Simulation summary

Task: estimate the PW6B95-D3(BJ)//ωB97X-D3(BJ) result for the homogeneous gas reaction in which ZrF4 and SiH2Cl2 swap ligands to yield ZrHF3 and SiHCl2F (remark: not checked against measurements).
Answer: TS enthalpy at 298 K relative to separated reactants (singlet pathway, step 1 of 2) 61.2 kJ mol⁻¹

Q: What does PW6B95-D3(BJ)//ωB97X-D3(BJ) give for the gas-phase oxygen atom transfer (OAT) reaction of RuH2(PF3)3 with N2O forming RuH2(O)(PF3)3 and N2 (remark: the same calculation in ωB97M-V missed its lab check on activation energies; a far lower saddle may exist)?
A: The relative enthalpy of the triplet transition state for step 2 of 2 at 298 K (separated reactants = 0) is 147.4 kJ mol⁻¹.